{"compound": "Ga₄AlN₄Sb", "space_group": "R3m", "method": "r²SCAN", "min. optical phonon freq. at Γ (imag. as negative) [cm⁻¹]": 33.10}
{"compound": "Rb2PdS2", "space_group": "Immm", "method": "PBEsol", "min. optical phonon freq. at Γ (imag. as negative) [cm⁻¹]": 58.25, "average ε∞": 5.723, "orientationally averaged refractive index in the long-wavelength limit": 2.392}
{"compound": "L12 ZrRh3", "space_group": "Pm-3m", "system": "+2.4% biaxial strain in the (111) plane", "method": "HSE06", "min. optical phonon freq. at Γ (imag. as negative) [cm⁻¹]": 144.3}
{"compound": "Be₄MgSe₄Te", "space_group": "Imm2", "method": "PBEsol", "min. optical phonon freq. at Γ (imag. as negative) [cm⁻¹]": 49.16}
{"compound": "BaPdSiGe2", "space_group": "I4mm", "method": "PBEsol", "min. optical phonon freq. at Γ (imag. as negative) [cm⁻¹]": 110.5}
{"compound": "Ni3Ga", "space_group": "Pm-3m", "method": "PBEsol", "min. optical phonon freq. at Γ (imag. as negative) [cm⁻¹]": 181.4}
{"compound": "Sc₂Ru₂Al", "space_group": "Immm", "system": "(001) biaxial strain, ε = +1.6%", "method": "PET-OMat-S (machine-learned potential)", "min. optical phonon freq. at Γ (imag. as negative) [cm⁻¹]": 119.5}
{"compound": "Ga2NP", "space_group": "P3m1", "system": "on the lattice of Ga2NAs", "method": "PET-OMat-S+D3(BJ) (machine-learned potential)", "min. optical phonon freq. at Γ (imag. as negative) [cm⁻¹]": 67.96}